First-principles data

* diamond cubic Si [Fd-3m], In on Si's site next to interstitial Si, charge 0, spin 1/2, about Cs symmetry, nucleus: Si with 6 Si at 2.46 to 2.80 Å and 1 In at 2.52 Å, part of the defect and with the most spin: HSE06 (remark: probably depends on the cell's size) integrated spin magnetization in the atom's Voronoi volume 0.167 electrons, spin-up minus spin-down s occupation in the atom's PAW sphere 0.004 electrons, p-orbital spin population in the atom's PAW sphere 0.059 electrons, d-orbital spin population in the atom's PAW sphere 0.004 electrons
* initially bare Ru(0001), after adsorbing 5.3 F per nm², reaction 1/2 F2(g) → F(surface), 0.76 nm² cell: rev-vdW-DF2//r2SCAN+rVV10 (remark: r2SCAN+rVV10 missed its lab check) mean reaction energy between zero coverage and this coverage -3.07 eV, mean energy of reaction for raising the coverage from 4.0 per nm² to this value -2.99 eV
* P at the coincidence-site interface formed by Ru(0001) and WC-structure TaN(0001) with Ta termination, area per solute 1.01 nm², supercell with 16:13 surface cells, rotation angle 13.9°, in-plane strains in TaN of 2.2% and 2.2%: PBEsol (remark: the same calculation in r2SCAN missed its lab check; an idealized interface, with no sites tried inside the TaN; the conductor would break within itself first) Rice-Wang change in cleavage work per impurity atom (negative when embrittling), impurity left on the Ru side of the cleaved interface -0.99 eV
* InGaZnO4 in the amorphous phase, O atom (bonded to 2 In and 1 Zn; to 2 In, 1 Ga and 1 Zn without the defect; 3.02 Å from the defect) at an O vacancy (charge +2; the missing O was bonded to 2 In and 1 Ga; nearest metals Ga at 2.4 Å, In at 2.5 Å, In at 2.5 Å, Ga at 3.0 Å and Zn at 3.1 Å): LAK on r2SCAN geometries (remark: such values missed their lab check; a learned potential made the glass) ¹⁷O quadrupolar coupling constant C_Q 4.63 MHz
* stepped Rh(211) slab with one Cl-for-Rh substitution in its topmost atomic plane, off-site relaxation of Cl: BEEF-vdW on rescaled rev-vdW-DF2 geometries (remark: the same calculation in rev-vdW-DF2 missed its lab check on pure metals) substitution energy of Cl for Rh (Cl referenced to gas-phase HCl minus ½ H2, Rh to solid Rh) -1.01 eV, energy of the impurity at this site relative to the same kind of site 4.5 Å deep (negative means more stable here) -4.55 eV
* gas-phase dissociative ionization e⁻ + Si(nPr)F3 → Si(nPr)F2⁺ + F + 2 e⁻: r2SCAN-D4//ωB97X-D3(BJ) (remark: not checked against measurements) thermochemical reaction threshold ΔE(0 K) 14.11 eV
* an O vacancy with added 2 H near the interface of amorphous Al2O3 on amorphous InGa3Zn2O8, 5.2 Å into the amorphous Al2O3 from interface 1: HISS (remark: one site in one model; one charge is only metastable; the same calculation in HSE06 missed its lab check) thermodynamic transition level ε(+2/+1) relative to the valence band maximum of amorphous InGa3Zn2O8 6.50 eV, thermodynamic transition level ε(+2/0) relative to the valence band maximum of amorphous InGa3Zn2O8 4.57 eV
* corundum (aluminum(III) oxide), Pb_Al center: r2SCAN number of singly occupied orbitals in the +1 charge state 0.0, number of singly occupied orbitals in the 0 charge state 1, number of singly occupied orbitals in the -1 charge state 0.0, m_loc(Pb), q = 0, PAW-sphere projection 0.29 Bohr magnetons